* disulfur dibromide (S2Br2) (space group Aea2): r²SCAN+rVV10 shifted to the HSE06 gap onset of direct absorption at 1 per μm 3.08 eV, calculated onset above band gap 0.20 eV, onset of direct absorption at 10 per μm 3.12 eV, direct absorption at 589 nm 0.00 per μm, efficiency of an ideal solar cell 0.5 μm thick by direct absorption 3.4 %
* C24H28LiN8S4Sm (space group I-4): r²SCAN+rVV10 shifted to the HSE06 gap (remark: 4f levels left out) onset of direct absorption at 1 per μm 3.58 eV, calculated onset above band gap 0.24 eV, onset of direct absorption at 10 per μm 3.95 eV, direct absorption at 589 nm 0.00 per μm, efficiency of an ideal solar cell 0.5 μm thick by direct absorption 1.1 %